We ran the RPA on formation and cohesion (on PBEsol's orbitals) on Ba2AuSb (Fm-3m) and found that its formation energy by the RPA is -1.06 eV per atom and its cohesive energy by the RPA is 3.42 eV per atom.

We ran the RPA on formation and cohesion (on PBEsol's orbitals) on L12 Ni3Ti (Pm-3m) (remark: from hcp Ti) and found that its formation energy by the RPA is -0.43 eV per atom. Measurements on Ni3Ti (P63/mmc) find a formation enthalpy of -140.16 kJ/mol (298 K).

When T2-V5SiB2 is calculated with the RPA on formation and cohesion (on PBEsol's orbitals), the formation energy by the RPA is -0.70 eV per atom and the cohesive energy by the RPA is 5.76 eV per atom.

We ran the RPA on formation and cohesion (on PBEsol's orbitals) on TiCoBi (F-43m) (remark: from hcp Ti and ferromagnetic hcp Co) and found that its formation energy by the RPA is -0.37 eV per atom.